Calculated properties

When Nb<sub>2</sub>FePd(110) (P4/mmm) (film 7.9 angstroms in thickness) is calculated with HISS (remark: doubtful: it includes the strain energy of another functional's geometry), the surface energy is 2.34 J/m².
We ran PBEsol+U on triclinic Mg2CuTeO6 (P1) and found that its largest spin moment on one atom is 0.710 μB.
When Hf<sub>5</sub>Mn<sub>4</sub>Fe (P4/mmm) is calculated with PBEsol, the transverse speed of sound in a polycrystal is 2.381 km/s and the elastic Debye temperature is 320.3 K.
We ran PBEsol on Pt<sub>5</sub>Pd(110) (P4/mmm) (film 5.9 angstroms in thickness) and found that its density of states within about 0.2 eV of the Fermi level is 1.847 states/eV per atom.
We ran PBEsol+DMFT on Co<sub>4</sub>Ni<sub>8</sub>Cu (C2/m) and found that its largest lasting moment of a d shell in the paramagnet is 1.416 μB, its largest instantaneous moment of a d shell is 1.788 μB and its mass enhancement of the quasiparticles is 3.045.
When ZnIn<sub>2</sub> (Fm-3m) is calculated with HISS (remark: doubtful), the density of states within about 0.4 eV of the Fermi level is 0.255 states/eV per atom.
We ran HSE06 on zinc replacing silicon in CaLa<sub>2</sub>Si<sub>2</sub> (P4/mbm) (1 out of 12) and found that its density of states within about 0.4 eV of the Fermi level is 0.408 states/eV per atom.
We ran r2SCAN on cadmium replacing magnesium in geikielite (MgTiO<sub>3</sub>) (R-3) (1 out of 8) and found that its calculated widest gap near the Fermi level is 3.783 eV and its calculated gap between filled and empty levels is 3.783 eV. In experiments on undoped MgTiO3 (geikielite, R-3), the band gap is 3.7 eV.